Calculated properties

Calculations on Pu2HgLiO8 (Cmmm) with r2SCAN+U yield a principal component of the electric field gradient at the mercury site of -54.1 ×10²¹ V/m² and an EFG asymmetry parameter η at the Hg site of 0.17. With r2SCAN+rVV10 shifted to the HSE06 gap, we obtain for CuSe2Br6 (P-1) a direct-transition absorption coefficient α(589 nm) of 11 per μm. With r²SCAN, we obtain for AgZn2GaO4 (I-42m) a hole polaron effective mass of 7.2 m₀. Calculations on HfTaZn4 (F-43m) with r²SCAN (remark: The state that began with all its spins parallel has moments of quite other sizes, and lies 20 meV per spin above this order in r2SCAN, which is far more than in the model. So its spins don't follow the model, and none of these values can be relied on) yield a Curie–Weiss temperature of 124 K. With r²SCAN, we obtain for Si with an a-LaNbO4 overlayer (remark: a learned potential made the glass; this method failed its lab check) a mass density of the insulator of 5.164 g/cm3 and an ε_∞ of the gate dielectric of 4.076. Calculations on W in contact with Ga2AsSb(001) with r2SCAN with HSE06 band edges (remark: this method failed a lab check: a barrier's change between two contacts on one III–V crystal; this method failed a lab check: a barrier's change between two nitrides or other such compounds on Si or Ge) yield an n-SBH of 0.17 eV and a p-SBH of 0.24 eV. With r²SCAN, we obtain for AuRhLaCa (Amm2) a magnitude of C_Q(La) of 10.6 MHz, a principal component of the electric field gradient at the gold site of 15.6 ×10²¹ V/m² and an EFG asymmetry parameter η at the Au site of 0.46. Calculations on a randomly substituted solid solution of CuAlxB1−xSe2 (x = 0.893) (I-42d) with HSE06 yield a computed E_g bowing factor of 0.79 eV. Calculations on BiKRbF6 (P-31c) with r2SCAN shifted to the HSE06 gap yield a computed optical absorption onset relative to E_g of 0.09 eV, a direct optical absorption onset E_onset at 10 μm⁻¹ of 1.64 eV and an ideal solar cell efficiency η (thickness L = 0.5 μm, direct absorption) of 2.5 %. Calculations on Mn on Ga's site in Ag2InGaSe4 (I-4) (in the growth that favours it most) with r2SCAN+rVV10 with HSE06 band edges (remark: further charges may be stable) yield a defect formation enthalpy with the Fermi energy at midgap of 0.54 eV. With r2SCAN with spin–orbit coupling, we obtain for Pt6MnW (P4/mmm) a manganese orbital moment m_orb for S ∥ c of 0.035 Bohr magnetons and a m_L(Mn) with spins along the a direction of 0.033 Bohr magnetons. Calculations on Ga12IrCa2 (P4/mmm) with r²SCAN yield a magnitude of C_Q(Ir) of 54.0 MHz and a highest ν_NQR(Ir) of 27.0 MHz. Calculations on the orthorhombic Cd2GeAs4(001)/rhombohedral SrCeN2(10-14) interface with r2SCAN+rVV10 with HSE06 band edges yield a valence-band offset (Cd2GeAs4 minus SrCeN2) of 1.27 eV and a conduction-band offset (Cd2GeAs4 minus SrCeN2) of 0.03 eV. With r²SCAN, we obtain for the interchange of one Ni atom and one Si atom in Ni2YSi (Pnma) (charge: 0) a ΔE for site exchange of a nearby atom pair of 1.47 eV. Calculations on the 193Ir Mössbauer spectrum of Ir2Ca2Ge2B (C2/m) with r²SCAN yield a QS(Ir) of 0.80 mm/s, a principal component of the electric field gradient at the iridium site of 4.93 ×10²¹ V/m² and an EFG asymmetry parameter η at the Ir site of 0.55. Calculations on Sr4PS2 (Cmcm) with HSE06 yield a computed smallest direct gap of 0.65 eV.